Calculated properties

aqueous [Ga(C3H2O4)2(H2O)2]⁻ ion, octahedral, singlet, ligand bound by 4 carboxyl O; ligand, in any protonation state: malonate / B3LYP-D4/C-PCM with 12 explicit outer waters / average distance from gallium to the coordinated carboxyl oxygen: 1.972 angstrom / mean Ga–O(H2O) bond length: 2.009 angstrom / no. of H-bonds donated to outer H₂O: 4 / number of hydrogen bonds accepted from outer-sphere water molecules: 8
aqueous [Ga(C2H4NO2)(OH)(H2O)3]⁺ ion, octahedral, singlet, ligand bound by 1 amine N and 1 carboxyl O; ligand, in any protonation state: glycinate / B3LYP-D4/C-PCM with 12 explicit outer waters / average distance from gallium to the coordinated carboxyl oxygen: 1.971 angstrom / mean Ga–N_amine distance: 2.086 angstrom / ⟨r(Ga–O_OH)⟩: 1.904 angstrom / mean Ga–O(H2O) bond length: 2.060 angstrom / no. of H-bonds donated to outer H₂O: 8 / number of hydrogen bonds accepted from outer-sphere water molecules: 5